trigonal MoRuIrO6 in P3m1 by r2SCAN+SOC -> net magnetic moment μ 0.21 μB per atom